First-principles data

crystal & space group & case & functional & remark & result & lab value \\
\hline
Cr3Si-type Mo3Al & - & - & DFT (PBE) & - & volume 15.3 Å^3/atom & - \\
Mn2Ir4ZnGa & R-3m & - & r2SCAN meta-GGA & - & magnetic moment per atom 0.00 Bohr magnetons per atom & - \\
Sb2O3 & Pnn2, #34 & - & DFT (PBE) & - & ρ 5.40 g/cm3; energy above the convex hull of competing phases 116 meV atom⁻¹; E_coh per atom 4.12 eV atom⁻¹ & Sb2O3 (phase not stated): density 5.76 g/cm³, cohesive energy 4.0547 eV per atom (0 K) \\
K2FeBr4 & P-1 & - & r²SCAN+U & - & calculated minimum direct energy gap 2.91 eV & - \\
Li2BaAs2 & Immm, #71 & - & HSEsol & - & calculated electronic band gap 0.00 eV & - \\
ZnIn2Se4 & I-4 & - & HSE06 hybrid DFT & - & calculated minimum direct energy gap 1.94 eV & smallest direct gap 1.82 eV (thiogallate, 300 K, optical) \\
Rb2TcOF4 & Cmcm, #63 & - & r2SCAN meta-GGA & - & magnetic moment per atom 0.00 Bohr magnetons per atom & - \\
RbPaSe3 & R-3m, #166 & - & HSE06 hybrid DFT & - & calculated electronic band gap 1.38 eV & - \\
ThPaN2 & R-3m, #166 & - & r2SCAN meta-GGA & - & magnetic moment per atom 0.00 Bohr magnetons per atom & - \\
LiSr2Be2AlO6 & P-3m1, #164 & - & HSE06 hybrid DFT & - & calculated electronic band gap 5.19 eV & - \\
RbK2FeF6 & Fm-3m, #225 & - & r²SCAN+U & the magnetic order is undecided & magnetic moment per atom 0.50 Bohr magnetons per atom & - \\
Zn2B2O5 & P-1 & no spin & r2SCAN meta-GGA & - & ρ 4.45 g/cm3; E_coh per atom 5.44 eV atom⁻¹ & - \\
V3Mn2 & P4/nmm & - & r2SCAN meta-GGA & - & volume 13.3 Å^3/atom & - \\
Pd2Au7P & Cmcm, #63 & - & r2SCAN meta-GGA & - & magnetic moment per atom 0.00 Bohr magnetons per atom & - \\
BaGeO3 & P2_12_12_1, #19 & - & DFT (PBE) & - & ρ 4.85 g/cm3; energy above the convex hull of competing phases -38 meV atom⁻¹; E_coh per atom 5.27 eV atom⁻¹ & BaGeO3 (hexagonal): density 4.73 g/cm³ \\
Mn2MoO5 & I41/amd & - & r²SCAN+U+rVV10 & - & magnetic moment per atom 0.00 Bohr magnetons per atom & - \\